DFT results

Y<sub>2</sub>CF<sub>2</sub> in P-3m1 was studied in PBE0, where its calculated smallest direct gap equals 2.844 eV. MgAg<sub>2</sub>SnSe<sub>4</sub> in I-42m (+1% equibiaxial strain in (100)) was studied in SevenNet-l3i5+D3(BJ) (machine-learned potential), where its lowest optical phonon at the zone centre (negative if imaginary) equals 26.85 cm⁻¹.